Simulation summary

Compound & Space group & System & Theory & Result \\
\hline
NiIr$_{4}$ & R$\bar{3}$m, #166 & - & HISS & near-Fermi-level density of states (DOS, window half-width ≈ 0.2 eV) 0.645 states/eV per atom \\
TiNb2Sn & P42/mmc & - & LDA & near-Fermi-level density of states (DOS, window half-width ≈ 0.2 eV) 1.596 states/eV per atom \\
SrCaRh4Sn4 & Cmmm & +3% uniaxial strain along [001], other dimensions held & TM & near-Fermi-level density of states (DOS, window half-width ≈ 0.2 eV) 0.474 states/eV per atom \\
Ru$_{2}$Ta & Cmmm, #65 & - & r2SCAN & near-Fermi-level density of states (DOS, window half-width ≈ 0.2 eV) 0.929 states/eV per atom \\
MoIr3 & P63/mmc & +1.2% biaxial strain in the (11-20) plane & WC & near-Fermi-level density of states (DOS, window half-width ≈ 0.2 eV) 0.618 states/eV per atom \\
WMo5 & Cmmm & - & r2SCAN & near-Fermi-level density of states (DOS, window half-width ≈ 0.2 eV) 0.548 states/eV per atom; free-carrier plasma energy averaged over all directions 8.159 eV; directionally averaged resistivity–mean free path product 6.815 10⁻¹⁶ Ω m² \\
NbZrC & P$\bar{6}$2m, #189 & cell parameters taken from ZrWC & SCAN+rVV10 & near-Fermi-level density of states (DOS, window half-width ≈ 0.2 eV) 0.751 states/eV per atom \\
RhCu2Al4 & I4/mmm & - & r2SCAN & near-Fermi-level density of states (DOS, window half-width ≈ 0.2 eV) 0.299 states/eV per atom \\
InSc$_{3}$ & P6$_{3}$/mmc, #194 & cell parameters taken from Ti$_{3}$In & PBEsol & near-Fermi-level density of states (DOS, window half-width ≈ 0.2 eV) 1.609 states/eV per atom \\
PtTa$_{2}$ & I4/mcm, #140 & - & r2SCAN+rVV10 & near-Fermi-level density of states (DOS, window half-width ≈ 0.2 eV) 0.628 states/eV per atom \\
AuZrBr$_{6}$ & P$\bar{1}$, #2 & - & HSE06+D3(BJ) & near-Fermi-level density of states (DOS, window half-width ≈ 0.2 eV) 0.507 states/eV per atom \\
YLaRu2Sn2 & P4mm & on the lattice of CaLaRu2Sn2 & optB88-vdW & near-Fermi-level density of states (DOS, window half-width ≈ 0.2 eV) 0.739 states/eV per atom \\